First-principles data

Compound; Space group; Case; Theory; Remark; Result
monoclinic Br2 Cl1 Cs4 H1; P2/m; Br(Cl)^0 center, vs. pure elements, 32 atoms/cell; LDA; doubtful: it includes the strain energy of another functional's geometry; formation energy 0.06 eV
monoclinic Al1 Ga2 Sb3; Cc; P(Sb) center (site 1 of 3), with 5.56% phosphorus; r²SCAN; -; "lattice constant a 7.486 Å; lattice constant b 12.97 Å; lattice constant c 7.474 Å; mean distance from the doped site to its 4 nearest neighbours 2.436 Å; change in volume per atom -1.947 %"
MnNi4Si6; I-42m; -; r2SCAN+rVV10; -; "density of states within about 0.4 eV of the Fermi level 0.332 states/eV per atom; spin polarisation near the Fermi level -9.26 %; largest spin moment on one atom 3.958 μB"
rhombohedral Cu3 Rh1 Zr4; R-3m; V(Cu)^0 center (next to 6 Cu and 8 Zr), periodic cell with 32 atoms; r²SCAN; -; "mean outward shift of the defect site's first shell of neighbours -0.001 Å; largest shift of a host atom 0.100 Å"
monoclinic Cs4 S14 Ti3; C2/c; Sc(Ti) center (8-fold site), sublattice concentration 1/6; LDA; -; "calculated widest gap near the Fermi level 1.105 eV; calculated gap between filled and empty levels 0.000 eV"
orthorhombic Ba3 Os2 P6 Rh3 Ru1; F222; -; PET-MAD-S 1.6 (machine-learned potential); -; bulk modulus 87 GPa
monoclinic Cd1 Mg1 Te3 Zn1 (0 1 0) surface; Cm; 4.5 Å thin film; GGA-PBEsol; -; electron affinity 3.18 eV
cubic Hf1 Mg1 Ni1 Zn1; F-43m; -; PBEsol+DMFT; -; "largest lasting moment of a d shell in the paramagnet 0.085 μB; largest instantaneous moment of a d shell 0.994 μB; mass enhancement of the quasiparticles 1.150"
orthorhombic Cu2 Sc2 Sn1 (1 1 0) surface; Cmmm; 11.8 Å thin film; LDA; -; work function 3.59 eV
UPdSb2; P4/nmm; neutral U-on-Pd antisite, 32-atom cell; mTASK; -; "density of states within about 0.4 eV of the Fermi level 0.737 states/eV per atom; spin polarisation near the Fermi level 14.34 %; net spin moment of the cell 4.846 μB; largest spin moment on one atom 2.990 μB"
hexagonal In3 Sc1 Ti3 (0001) surface; P63/m; 7.0 Å thin film; r2SCAN+SOC; doubtful: it includes the strain energy of another functional's geometry; surface energy 1.30 J/m²
cubic F6 Hf1 Ti1; Fm-3m; Lu(Hf) center, sublattice concentration 1/4; r²SCAN; -; "spin polarisation near the Fermi level 99.99 %; net spin moment of the cell 7 μB; largest spin moment on one atom 1.461 μB"
tetragonal Co1 Ir1 Ti4; P4/mmm; -; GGA-PBEsol; without LO-TO splitting; highest zone-center phonon frequency 347 cm⁻¹
rhombohedral Ga2 S1 Se1; R3m; -; rev-vdW-DF2; -; volume 23.3 Å³ per atom
VGe2O6; C2/c; (001) surface, 10.4 Å film; HSE06; doubtful: the run may have ended in a false, metastable or unconverged electronic or spin state; work function 7.45 eV
orthorhombic Al2 Pt1 Si1 Sr1; Fmm2; -; LDA; -; calculated band gap 0.00 eV